Ag3RhF6 (C2/m) was studied in r²SCAN, where its EFG tensor eigenvalue V<sub>zz</sub> for Rh equals -2.04 ×10²¹ V/m² and its Rh quadrupolar asymmetry parameter η<sub>Q</sub> equals 0.74.
Within r²SCAN, Al<sub>4</sub>Zn<sub>3</sub>AuLa<sub>2</sub> (P-4m2) is found to have an EFG tensor eigenvalue V<sub>zz</sub> for La of 4.53 ×10²¹ V/m², a La quadrupolar asymmetry parameter η<sub>Q</sub> of 0.26, a size of the La NMR quadrupolar coupling C<sub>Q</sub> of 22.6 MHz and a position of the highest-frequency peak in the lanthanum NQR spectrum of 4.80 MHz.
BiLuSrRaO<sub>6</sub> (Pc) was studied in r²SCAN, where its EFG tensor eigenvalue V<sub>zz</sub> for Lu equals 2.05 ×10²¹ V/m², its Lu quadrupolar asymmetry parameter η<sub>Q</sub> equals 0.18, its size of the Lu NMR quadrupolar coupling C<sub>Q</sub> equals 173 MHz, its position of the highest-frequency peak in the lutetium NQR spectrum equals 37.0 MHz, its EFG tensor eigenvalue V<sub>zz</sub> for Bi equals 2.00 ×10²¹ V/m² and its Bi quadrupolar asymmetry parameter η<sub>Q</sub> equals 0.80.
Within r²SCAN, AgPtPd<sub>2</sub> (R-3m) is found to have an EFG tensor eigenvalue V<sub>zz</sub> for Pd of -3.17 ×10²¹ V/m², a Pd quadrupolar asymmetry parameter η<sub>Q</sub> of 0.00, a size of the Pd NMR quadrupolar coupling C<sub>Q</sub> of 50.6 MHz, a position of the highest-frequency peak in the palladium NQR spectrum of 15.2 MHz, an EFG tensor eigenvalue V<sub>zz</sub> for Ag of -2.72 ×10²¹ V/m² and an Ag quadrupolar asymmetry parameter η<sub>Q</sub> of 0.00.
Within r²SCAN, GaCu<sub>2</sub>NiY (Imm2) is found to have an EFG tensor eigenvalue V<sub>zz</sub> for Y of 6.55 ×10²¹ V/m², an Y quadrupolar asymmetry parameter η<sub>Q</sub> of 0.01, an EFG tensor eigenvalue V<sub>zz</sub> for Ni of -1.65 ×10²¹ V/m², a Ni quadrupolar asymmetry parameter η<sub>Q</sub> of 0.95, a size of the Ni NMR quadrupolar coupling C<sub>Q</sub> of 6.45 MHz and a position of the highest-frequency peak in the nickel NQR spectrum of 3.68 MHz.
Within r²SCAN, Y<sub>3</sub>O<sub>3</sub>Te (R-3) is found to have an EFG tensor eigenvalue V<sub>zz</sub> for Te of 10.1 ×10²¹ V/m² and a Te quadrupolar asymmetry parameter η<sub>Q</sub> of 0.00.
ZnGaAl2 (P4/mmm) was studied in r²SCAN, where its EFG tensor eigenvalue V<sub>zz</sub> for Zn equals -1.21 ×10²¹ V/m², its Zn quadrupolar asymmetry parameter η<sub>Q</sub> equals 0.00, its size of the Zn NMR quadrupolar coupling C<sub>Q</sub> equals 3.57 MHz, its position of the highest-frequency peak in the zinc NQR spectrum equals 1.07 MHz, its EFG tensor eigenvalue V<sub>zz</sub> for Ga equals -2.38 ×10²¹ V/m² and its Ga quadrupolar asymmetry parameter η<sub>Q</sub> equals 0.00.
Within r²SCAN, Al<sub>4</sub>ZnIr<sub>5</sub> (P4/mmm) is found to have an EFG tensor eigenvalue V<sub>zz</sub> for Zn of 0.37 ×10²¹ V/m², a Zn quadrupolar asymmetry parameter η<sub>Q</sub> of 0.00, a size of the Zn NMR quadrupolar coupling C<sub>Q</sub> of 1.08 MHz and a position of the highest-frequency peak in the zinc NQR spectrum of 0.323 MHz.
AlPt<sub>4</sub>Zr<sub>2</sub>Si<sub>3</sub> (P-4m2) was studied in r²SCAN, where its EFG tensor eigenvalue V<sub>zz</sub> for Zr equals 5.80 ×10²¹ V/m², its Zr quadrupolar asymmetry parameter η<sub>Q</sub> equals 0.38, its size of the Zr NMR quadrupolar coupling C<sub>Q</sub> equals 24.7 MHz, its position of the highest-frequency peak in the zirconium NQR spectrum equals 7.21 MHz, its EFG tensor eigenvalue V<sub>zz</sub> for Al equals -0.97 ×10²¹ V/m² and its Al quadrupolar asymmetry parameter η<sub>Q</sub> equals 0.00.
Within r2SCAN+U, MnCO3 (Pnma) is found to have an EFG tensor eigenvalue V<sub>zz</sub> for Mn of 2.18 ×10²¹ V/m², a Mn quadrupolar asymmetry parameter η<sub>Q</sub> of 0.37, a size of the Mn NMR quadrupolar coupling C<sub>Q</sub> of 17.4 MHz, a position of the highest-frequency peak in the manganese NQR spectrum of 5.08 MHz, an EFG tensor eigenvalue V<sub>zz</sub> for C of 3.07 ×10²¹ V/m² and a C quadrupolar asymmetry parameter η<sub>Q</sub> of 0.04.
Within r²SCAN, RbNa8Ga3P6 (Pnma) is found to have an EFG tensor eigenvalue V<sub>zz</sub> for Rb of 3.85 ×10²¹ V/m², a Rb quadrupolar asymmetry parameter η<sub>Q</sub> of 0.15, a size of the Rb NMR quadrupolar coupling C<sub>Q</sub> of 12.4 MHz and a position of the highest-frequency peak in the rubidium NQR spectrum of 6.24 MHz.
Within r²SCAN, ZnAu<sub>4</sub>La<sub>2</sub>Si<sub>3</sub> (P-4m2) is found to have an EFG tensor eigenvalue V<sub>zz</sub> for La of 5.02 ×10²¹ V/m², a La quadrupolar asymmetry parameter η<sub>Q</sub> of 0.83, a size of the La NMR quadrupolar coupling C<sub>Q</sub> of 25.0 MHz, a position of the highest-frequency peak in the lanthanum NQR spectrum of 4.96 MHz, an EFG tensor eigenvalue V<sub>zz</sub> for Zn of -2.55 ×10²¹ V/m² and a Zn quadrupolar asymmetry parameter η<sub>Q</sub> of 0.00.
Within r2SCAN+rVV10, HfSc<sub>2</sub>K<sub>3</sub>Te<sub>6</sub> (C2/m) is found to have an EFG tensor eigenvalue V<sub>zz</sub> for Sc of -0.70 ×10²¹ V/m², a Sc quadrupolar asymmetry parameter η<sub>Q</sub> of 0.02, a size of the Sc NMR quadrupolar coupling C<sub>Q</sub> of 3.72 MHz, a position of the highest-frequency peak in the scandium NQR spectrum of 0.797 MHz, an EFG tensor eigenvalue V<sub>zz</sub> for Hf of -3.40 ×10²¹ V/m² and a Hf quadrupolar asymmetry parameter η<sub>Q</sub> of 0.04.
Within r²SCAN, Rh<sub>4</sub>LaCa (F-43m) is found to have an EFG tensor eigenvalue V<sub>zz</sub> for Ca of 0.00 ×10²¹ V/m², an EFG tensor eigenvalue V<sub>zz</sub> for La of 0.00 ×10²¹ V/m², an EFG tensor eigenvalue V<sub>zz</sub> for Rh of -5.11 ×10²¹ V/m² and a Rh quadrupolar asymmetry parameter η<sub>Q</sub> of 0.00.
Mg2Co5GaB2 (P4/mbm) was studied in r²SCAN, where its EFG tensor eigenvalue V<sub>zz</sub> for Mg equals -0.47 ×10²¹ V/m², its Mg quadrupolar asymmetry parameter η<sub>Q</sub> equals 0.84, its size of the Mg NMR quadrupolar coupling C<sub>Q</sub> equals 2.28 MHz, its position of the highest-frequency peak in the magnesium NQR spectrum equals 0.618 MHz, its EFG tensor eigenvalue V<sub>zz</sub> for Ga equals 3.72 ×10²¹ V/m² and its Ga quadrupolar asymmetry parameter η<sub>Q</sub> equals 0.00.
PdIr<sub>3</sub>La<sub>8</sub>Te<sub>4</sub> (R-3m) was studied in r2SCAN+rVV10, where its EFG tensor eigenvalue V<sub>zz</sub> for Pd equals -2.51 ×10²¹ V/m², its Pd quadrupolar asymmetry parameter η<sub>Q</sub> equals 0.00, its size of the Pd NMR quadrupolar coupling C<sub>Q</sub> equals 40.0 MHz and its position of the highest-frequency peak in the palladium NQR spectrum equals 12.0 MHz.
Within r2SCAN+rVV10, SrAgSb (P63/mmc) is found to have an EFG tensor eigenvalue V<sub>zz</sub> for Sr of 0.21 ×10²¹ V/m², a Sr quadrupolar asymmetry parameter η<sub>Q</sub> of 0.00, a size of the Sr NMR quadrupolar coupling C<sub>Q</sub> of 1.54 MHz, a position of the highest-frequency peak in the strontium NQR spectrum of 0.257 MHz, an EFG tensor eigenvalue V<sub>zz</sub> for Ag of 16.1 ×10²¹ V/m² and an Ag quadrupolar asymmetry parameter η<sub>Q</sub> of 0.00.
Within r²SCAN, Zn<sub>5</sub>AgPd<sub>6</sub> (Immm) is found to have an EFG tensor eigenvalue V<sub>zz</sub> for Ag of -2.65 ×10²¹ V/m² and an Ag quadrupolar asymmetry parameter η<sub>Q</sub> of 0.12.
Ga<sub>5</sub>Ru<sub>6</sub>Sc (Cmmm) was studied in r²SCAN, where its EFG tensor eigenvalue V<sub>zz</sub> for Sc equals -0.15 ×10²¹ V/m², its Sc quadrupolar asymmetry parameter η<sub>Q</sub> equals 0.49, its size of the Sc NMR quadrupolar coupling C<sub>Q</sub> equals 0.798 MHz and its position of the highest-frequency peak in the scandium NQR spectrum equals 0.167 MHz.
Within r²SCAN, MnAu5Al2 (Pbam) is found to have an EFG tensor eigenvalue V<sub>zz</sub> for Mn of 1.34 ×10²¹ V/m², a Mn quadrupolar asymmetry parameter η<sub>Q</sub> of 0.21, a size of the Mn NMR quadrupolar coupling C<sub>Q</sub> of 10.7 MHz, a position of the highest-frequency peak in the manganese NQR spectrum of 3.17 MHz, an EFG tensor eigenvalue V<sub>zz</sub> for Al of -0.70 ×10²¹ V/m² and an Al quadrupolar asymmetry parameter η<sub>Q</sub> of 0.45.
InCa (Cmmm) was studied in r²SCAN, where its EFG tensor eigenvalue V<sub>zz</sub> for Ca equals 0.28 ×10²¹ V/m², its Ca quadrupolar asymmetry parameter η<sub>Q</sub> equals 0.15, its size of the Ca NMR quadrupolar coupling C<sub>Q</sub> equals 0.276 MHz, its position of the highest-frequency peak in the calcium NQR spectrum equals 0.059 MHz, its EFG tensor eigenvalue V<sub>zz</sub> for In equals 4.58 ×10²¹ V/m² and its In quadrupolar asymmetry parameter η<sub>Q</sub> equals 0.47.
Within r²SCAN, YPtIn6 (P4/mmm) is found to have an EFG tensor eigenvalue V<sub>zz</sub> for Y of 4.56 ×10²¹ V/m² and an Y quadrupolar asymmetry parameter η<sub>Q</sub> of 0.00.
MgSc<sub>2</sub>Y<sub>3</sub> (P4/mmm) was studied in r²SCAN, where its EFG tensor eigenvalue V<sub>zz</sub> for Sc equals 1.71 ×10²¹ V/m², its Sc quadrupolar asymmetry parameter η<sub>Q</sub> equals 0.00, its size of the Sc NMR quadrupolar coupling C<sub>Q</sub> equals 9.10 MHz, its position of the highest-frequency peak in the scandium NQR spectrum equals 1.95 MHz, its EFG tensor eigenvalue V<sub>zz</sub> for Mg equals -0.49 ×10²¹ V/m² and its Mg quadrupolar asymmetry parameter η<sub>Q</sub> equals 0.00.
AlPd<sub>6</sub>Te (P4/mmm) was studied in r²SCAN, where its EFG tensor eigenvalue V<sub>zz</sub> for Al equals -0.19 ×10²¹ V/m², its Al quadrupolar asymmetry parameter η<sub>Q</sub> equals 0.00, its size of the Al NMR quadrupolar coupling C<sub>Q</sub> equals 0.665 MHz, its position of the highest-frequency peak in the aluminum NQR spectrum equals 0.200 MHz, its EFG tensor eigenvalue V<sub>zz</sub> for Te equals 14.4 ×10²¹ V/m² and its Te quadrupolar asymmetry parameter η<sub>Q</sub> equals 0.00.
CuNaCsAs (P2<sub>1</sub>/m) was studied in r2SCAN+rVV10, where its EFG tensor eigenvalue V<sub>zz</sub> for As equals 2.34 ×10²¹ V/m², its As quadrupolar asymmetry parameter η<sub>Q</sub> equals 0.38, its size of the As NMR quadrupolar coupling C<sub>Q</sub> equals 17.6 MHz and its position of the highest-frequency peak in the arsenic NQR spectrum equals 8.99 MHz.
Within r²SCAN, CaCrIn5 (P4/mmm) is found to have an EFG tensor eigenvalue V<sub>zz</sub> for Ca of -0.74 ×10²¹ V/m², a Ca quadrupolar asymmetry parameter η<sub>Q</sub> of 0.00, a size of the Ca NMR quadrupolar coupling C<sub>Q</sub> of 0.731 MHz, a position of the highest-frequency peak in the calcium NQR spectrum of 0.157 MHz, an EFG tensor eigenvalue V<sub>zz</sub> for Cr of -0.67 ×10²¹ V/m² and a Cr quadrupolar asymmetry parameter η<sub>Q</sub> of 0.00.
SnCu<sub>2</sub>BaSeS<sub>3</sub> (P1) was studied in r2SCAN+rVV10, where its EFG tensor eigenvalue V<sub>zz</sub> for Ba equals 6.04 ×10²¹ V/m², its Ba quadrupolar asymmetry parameter η<sub>Q</sub> equals 0.85, its size of the Ba NMR quadrupolar coupling C<sub>Q</sub> equals 34.5 MHz, its position of the highest-frequency peak in the barium NQR spectrum equals 19.2 MHz, its EFG tensor eigenvalue V<sub>zz</sub> for Sn equals 3.52 ×10²¹ V/m² and its Sn quadrupolar asymmetry parameter η<sub>Q</sub> equals 0.41.
Within r2SCAN+rVV10, Nb<sub>3</sub>TeI<sub>7</sub> (P6<sub>3</sub>mc) is found to have an EFG tensor eigenvalue V<sub>zz</sub> for Nb of -8.84 ×10²¹ V/m², a Nb quadrupolar asymmetry parameter η<sub>Q</sub> of 0.00, a size of the Nb NMR quadrupolar coupling C<sub>Q</sub> of 68.4 MHz, a position of the highest-frequency peak in the niobium NQR spectrum of 11.4 MHz, an EFG tensor eigenvalue V<sub>zz</sub> for Te of -4.55 ×10²¹ V/m² and a Te quadrupolar asymmetry parameter η<sub>Q</sub> of 0.00.
RuCuBaF<sub>7</sub> (Cc) was studied in r²SCAN, where its EFG tensor eigenvalue V<sub>zz</sub> for Ba equals -7.25 ×10²¹ V/m², its Ba quadrupolar asymmetry parameter η<sub>Q</sub> equals 0.28, its size of the Ba NMR quadrupolar coupling C<sub>Q</sub> equals 41.4 MHz, its position of the highest-frequency peak in the barium NQR spectrum equals 20.9 MHz, its EFG tensor eigenvalue V<sub>zz</sub> for Cu equals 20.1 ×10²¹ V/m² and its Cu quadrupolar asymmetry parameter η<sub>Q</sub> equals 0.94.
Ni<sub>5</sub>SrB<sub>2</sub> (Immm) was studied in r²SCAN, where its EFG tensor eigenvalue V<sub>zz</sub> for Sr equals 7.26 ×10²¹ V/m², its Sr quadrupolar asymmetry parameter η<sub>Q</sub> equals 0.68, its size of the Sr NMR quadrupolar coupling C<sub>Q</sub> equals 53.5 MHz, its position of the highest-frequency peak in the strontium NQR spectrum equals 8.58 MHz, its EFG tensor eigenvalue V<sub>zz</sub> for B equals 0.21 ×10²¹ V/m² and its B quadrupolar asymmetry parameter η<sub>Q</sub> equals 0.52.
Within r2SCAN+U, Na<sub>3</sub>LaMn<sub>3</sub>O<sub>15</sub>As<sub>3</sub> (P6<sub>3</sub>/m) is found to have an EFG tensor eigenvalue V<sub>zz</sub> for Na of -1.46 ×10²¹ V/m², a Na quadrupolar asymmetry parameter η<sub>Q</sub> of 0.87, a size of the Na NMR quadrupolar coupling C<sub>Q</sub> of 3.68 MHz, a position of the highest-frequency peak in the sodium NQR spectrum of 2.06 MHz, an EFG tensor eigenvalue V<sub>zz</sub> for La of 13.0 ×10²¹ V/m² and a La quadrupolar asymmetry parameter η<sub>Q</sub> of 0.00.
MnKRbCl<sub>4</sub> (P2<sub>1</sub>/m) was studied in r2SCAN+U+rVV10, where its EFG tensor eigenvalue V<sub>zz</sub> for Rb equals -1.68 ×10²¹ V/m², its Rb quadrupolar asymmetry parameter η<sub>Q</sub> equals 0.38, its size of the Rb NMR quadrupolar coupling C<sub>Q</sub> equals 5.42 MHz, its position of the highest-frequency peak in the rubidium NQR spectrum equals 2.78 MHz, its EFG tensor eigenvalue V<sub>zz</sub> for K equals -1.09 ×10²¹ V/m² and its K quadrupolar asymmetry parameter η<sub>Q</sub> equals 0.66.